With DFT-r2SCAN, we obtain for an In atom (bonded to 5 O at 2.08 to 2.23 Å) in low-density a-InGaZnO$_{4}$ (ρ = 4.75 g/cm³) (quenched, defect-free, sample ID 5) (remark: such values missed their lab check, which had only other elements; a learned potential made the glass) a quadrupole coupling C_Q of ¹¹⁵In of 328 MHz and a field-gradient asymmetry η of 0.24.